- cubic LaS (100) on top of orthorhombic SrN₆ (011): r2SCAN+rVV10 shortest distance across 2.69 Å, interface dipole -0.51 eV